Simulation summary

Task: estimate the hybrid DFT (HSE06) result for a substitutional Li dopant (Li_C) in diamond (carbon) (charge -1, spin 1, about Cs symmetry, nucleus: C with 4 C at 1.53 to 1.55 Å, 2.38 Å from the atom with the most spin, mean of 2 alike).
Answer: A_iso(¹³C) 13.4 MHz, dipolar ¹³C hyperfine coupling constant T (A∥ = a_iso + 2T) 2.31 MHz, spin density integrated over the atom's Voronoi cell 0.033 electrons, PAW-sphere s spin population of the atom 0.004 electrons and p-orbital spin population in the atom's PAW sphere 0.022 electrons

Q: What does r2SCAN on HSE06 geometries give for antisite C on the Si sublattice adjacent to a Ga atom occupying a Si lattice site (C_Si–Ga_Si) in 4H-silicon carbide (P63mc) (4H polytype, charge 0, spin 1/2, on the hexagonal site of Si and the quasi-cubic site of Si, about Cs symmetry, nucleus: C with 3 Si at 1.85 to 1.88 Å and 1 Ga at 1.98 Å, 3.28 Å from the atom with the most spin, mean of 2 alike) (remark: in a test radical the isotropic part was over 25% off the all-electron value)?
A: The A_iso(¹³C) is 10.1 MHz and the dipolar ¹³C hyperfine coupling constant T (A∥ = a_iso + 2T) is 7.23 MHz.

Task: estimate the DD-PBE0 on HSE06 geometries result for C on O's site next to Ca on Al's site in α-Al2O3 (R-3c) (charge -1, spin 1, about C1 symmetry, nucleus: C with 3 Al at 1.91 to 2.08 Å and 1 Ca at 2.34 Å, part of the defect and with the most spin).
Answer: A_iso(¹³C) 26.8 MHz, dipolar ¹³C hyperfine coupling constant T (A∥ = a_iso + 2T) -35.7 MHz and spin density integrated over the atom's Voronoi cell 1.512 electrons